Simulation summary

antifluorite Mg2Ge [Fm-3m]
functional: RPBE
elastic modulus C33: 103 GPa
elastic modulus C44: 39.6 GPa
elastic modulus C66: 39.6 GPa
observed: C44 = 47 GPa (single crystal, 298 K, adiabatic)

hcp Sc [P63/mmc]
functional: LDA
elastic modulus C33: 113 GPa
elastic modulus C44: 34.7 GPa
elastic modulus C66: 37.0 GPa
observed: C33 = 107 GPa (hcp, 300 K), C44 = 27.2 GPa (α, close-packed hexagonal, single crystal, 300 K), C66 = 29.8 GPa (hcp, 300 K)